DFT results

protolytic ligand substitution of NbBr5(g) with (CH3)2NNH2(g) that produces Nb(CH3N(CH3)NH)Br4(g) and releases HBr(g) by ωB97X-D3(BJ) → Nb-N bond length in the first product (bond formed by the reaction) 1.90 Å, Mayer bond order (MBO) of the newly formed Nb–N bond in the first product 1.63, Hirshfeld charge q(Nb) in the first product 0.67 e, H–Br internuclear separation for the new bond in the second-listed product 1.42 Å, H–Br Mayer bond order in the second product (new bond) 0.99